Calculated properties

Within DFT (PBEsol), Pd substituting for Co in Ti2CoGa (space group P4/mmm) (1 in 8) is found to have an a of 2.771 Å, a lattice constant c of 7.317 Å, an average of the 12 shortest interatomic distances from the doping site of 2.680 Å and a relative change in volume per atom of 1.202 %.

The neutral In vacancy (next to 1 As and 3 P) in In₃Ga₃P₂As₄ (space group P3m1, trigonal) (48-atom cell, from the pure elements) was studied in r2SCAN meta-GGA (remark: doubtful), where its E_form equals 4.11 eV.

Within r2SCAN meta-GGA, Sn substituting for Al in Hf3Ti3Al2 (space group Pmmm) (1 in 8) is found to have a density of electronic states g(E) within roughly 0.4 eV on either side of the Fermi level of 0.980 states/eV per atom.

Al substituting for Tl (site 1 of 2) in TlInBr₃ (space group R3, rhombohedral) (1 in 6) was studied in PET-OMAD-S (machine-learned potential), where its substitution energy E_sub equals 1.49 eV.

Within rev-vdW-DF2, Zr₂Zn₂GaAl(11-20) (space group P-6m2, hexagonal) (8.5 Å film) is found to have a density of electronic states g(E) within roughly 0.2 eV on either side of the Fermi level of 0.626 states/eV per atom.

The (100) surface of ScSeS (space group P21) (14.7 Å film) was studied in r²SCAN+D3(BJ)-ATM (remark: doubtful: it includes the strain energy of another functional's geometry), where its γ_surf equals 0.74 J m⁻².

Within r2SCAN meta-GGA, Nb₂V₂C₃(001) (space group C2/m, monoclinic) (14.9 Å film) is found to have a work function of 3.77 eV.

KVCl₆ (space group F-43m, cubic) was studied in PET-OMat-S (machine-learned potential) (remark: without LO-TO splitting), where its ω_max(Γ) equals 335 cm-1.

Within DFT-LDA, PtAg₃(010) (space group C2/m, monoclinic) (4.2 Å film) (remark: doubtful: it includes the strain energy of another functional's geometry) is found to have a γ_surf of 1.81 J m⁻².

RhCo₄ (space group R-3m, rhombohedral) was studied in DFT (PBEsol), where its formation energy from the elements equals 0.08 eV atom⁻¹.

Within AM05, B2 NiAl (space group Pm-3m) is found to have a density of electronic states g(E) within roughly 0.4 eV on either side of the Fermi level of 0.445 states/eV per atom.

Mn₂Ir₂Ni₅ (space group C2/m, monoclinic) was studied in DFT (PBEsol), where its formation energy from the elements equals -0.05 eV atom⁻¹.

Within r2SCAN meta-GGA, Pt substituting for Al in aluminum antimonide (space group F-43m, cubic) (1 in 27) (remark: doubtful: the moment doesn't fit the electron count, so bands are partly filled on this k-mesh) is found to have a total magnetic moment per cell of 1.25 Bohr magnetons and a max. atomic spin moment m_s of 0.273 Bohr magnetons.

O substituting for F in rutile magnesium fluoride (space group P4₂/mnm, tetragonal) (under -1% of biaxial strain in the (001) plane, 1 in 16) was studied in DFT (PBEsol), where its a equals 4.579 Å, its lattice constant c equals 3.086 Å, its average of the 3 shortest interatomic distances from the doping site equals 2.018 Å and its relative change in volume per atom equals 0.341 %.

Nb₆WPd(100) (space group I4/mmm, tetragonal) (6.9 Å film) was studied in HSE06 hybrid DFT, where its calculated electronic band gap equals 0.00 eV.

A two-dimensional crystal of HfTiSe₂Te₂ (space group Cm, monoclinic) (1 layer) was studied in r²SCAN+D3(BJ), where its energy of cleavage equals 0.37 J m⁻².

Ag substituting for Cu in ScCu₄In (space group F-43m, cubic) (1 in 16) was studied in r2SCAN meta-GGA, where its a equals 7.062 Å, its average of the 6 shortest interatomic distances from the doping site equals 2.572 Å and its relative change in volume per atom equals 2.050 %.

A neutral Se vacancy in AgCuHgGeSe4 (space group I-4) (32-atom cell, from the pure elements) was studied in PET-OMAD-S (machine-learned potential), where its E_form equals 1.50 eV.

Ga substituting for Si (5-fold site) in La₂VIr₄Si₃ (space group P-4m2, tetragonal) (1 in 9) was studied in HSE06 hybrid DFT (remark: doubtful), where its substitution energy E_sub equals 0.95 eV.

Within SevenNet-0 (machine-learned potential), La5NS4 (space group R-3m) is found to have a V/N of 23.9 Å3/atom.

The (110) surface of CsCl-type CsH (space group Pm-3m) (15.8 Å film) was studied in r2SCAN meta-GGA, where its γ_surf equals 0.20 J m⁻².

MnP-type nickel monosilicide(001) (space group Pnma, orthorhombic) (13.8 Å film) was studied in HSE06 hybrid DFT (remark: doubtful: it includes the strain energy of another functional's geometry), where its γ_surf equals 2.06 J m⁻².

Mn₂Fe₅Co(11-20) (space group R3m, rhombohedral) (6.0 Å film) was studied in r2SCAN meta-GGA (remark: doubtful), where its work function equals 3.72 eV.

Within DFT (PBEsol), Ga₂AsSb(110) (space group Pmn2₁, orthorhombic) (8.1 Å film) is found to have a conduction band minimum below the vacuum level of 4.15 eV.